Calculated properties

Within DFT-r2SCAN, Sr2ZnNpS5 (Cmc21) is found to have an electron mass (along a) of 4.3 m_e.
Within DFT-r2SCAN, Nb5Ge2As (I4/mcm) is found to have a reflectance (450 nm) of 48 %, a reflectance (550 nm) of 50 %, a reflectance (633 nm) of 52 % and a reflectance (650 nm) of 52 %.
Within r2SCAN+rVV10, Rb4InI5 (I4) is found to have an electrons per atom (filled shells, Rb 4p) of 6.0, a band centre from the valence band top (filled shells, Rb 4p) of -10.50 eV, an electrons per atom (filled shells, In 5s) of 1.9, a band centre from the valence band top (filled shells, In 5s) of -2.69 eV, an electrons per atom (filled shells, In 5p) of 1.0 and an electrons per atom (filled shells, I 5p) of 5.6.
Mg3Pt12Sn (P4/mmm) was studied in DFT-r2SCAN, where its states at Fermi level with spin-orbit coupling equals 0.85 per eV per atom.
Within DFT-r2SCAN, SrRh2Zn (R-3m) is found to have a mean interband ε2 from 800 to 2500 nm of 37.
Within DFT-r2SCAN, Ca2Ni4AsP3 (P-4m2) is found to have a quadrupole coupling size (As) of 117 MHz and a highest NQR line (As) of 58.6 MHz.
CrAsSe (P213) was studied in r2SCAN shifted to the HSE06 gap, where its direct absorption at 589 nm equals 8.8 per μm and its efficiency of an ideal solar cell 0.5 μm thick by direct absorption equals 18.9 %.
Within DFT-r2SCAN, MnPd6Pt (Fm-3m) is found to have a colour CIELAB (L*) of 84, a colour CIELAB (a*) of 2, a colour CIELAB (b*) of 4 and a colour CIELAB (C*) of 4.